Calculations on Bi2GeO5 (Cmc2_1) (+1% biaxial strain in the (001) plane) with DFT (PBEsol) yield an energy relative to the unstrained cell of 1.626 meV/atom and a mean in-plane stress, positive in tension of 1.774 GPa.
Calculations on Al3Ga3InN7 (R3m) with DFT (r2SCAN) yield an energy of formation of -0.92 eV/atom.
With r2SCAN+D3(BJ), we obtain for Zn4CdS2Te3 (R3m) an energy of formation of -0.66 eV/atom.
Calculations on ScNa2SbS4 (P2/m) with DFT (PBEsol) yield a mean electron mass of 0.83 m_e.